Calculated properties

Within r2SCAN, RbY$_3$F$_{10}$ (space group Fm$\bar{3}$m, cubic) is found to have an average Rb Bader charge of 0.92 e, an average Y Bader charge of 2.41 e and an average F Bader charge of -0.82 e.
Within r²SCAN+rVV10, Y$_5$GaTe$_5$ (space group C2/m, monoclinic) is found to have an average Y Bader charge of 1.75 e, an average Ga Bader charge of -2.08 e and an average Te Bader charge of -1.33 e.
La$_2$BiS (space group R$\bar{3}$m, rhombohedral) was studied in r²SCAN+rVV10, where its average La Bader charge equals 1.55 e, its average Bi Bader charge equals -1.57 e and its average S Bader charge equals -1.54 e.
Sr$_3$AuZn$_3$ (space group C2/m, monoclinic) was studied in r2SCAN, where its average Sr Bader charge equals 1.30 e, its average Au Bader charge equals -1.38 e and its average Zn Bader charge equals -0.84 e.